Computed values

In the lab, ZnO (wurtzite, P63mc) shows a bulk modulus of 143 GPa. LDA gives ZnO (space group F-43m) a bulk modulus of 163 GPa. SevenNet-l3i5 (machine-learned potential) gives LuYTa2O8 (space group P2) a bulk modulus of 78 GPa. SevenNet-0 (machine-learned potential) predicts that Cu3Ni intermetallic (space group Pm-3m) has a bulk modulus of 151 GPa. PET-OMat-S (machine-learned potential) predicts that the gold gallium telluride AuGaTe2 (space group R-3m) has a bulk modulus of 56 GPa.